DFT results

Formula & Space group & Functional & Remark & Result \\
\hline
SrSnO$_{3}$ & R-3c & DFT-r2SCAN & has imaginary modes & electronic permittivity 3.96; ionic permittivity 16.6; refractive index 1.99; birefringence 0.024; reflectance below the gap 0.110; electronic polarisability 7.87 Å³ per formula unit \\
ZnMnP$_{2}$O$_{7}$ & P2$_{1}$/c & r2SCAN+U & without LO-TO splitting & top optical phonon 1224 cm-1 \\